formula & space group & method & bulk modulus [GPa] \\
\hline
CaDy4Zn5 & P4/mmm & r2SCAN & 59 \\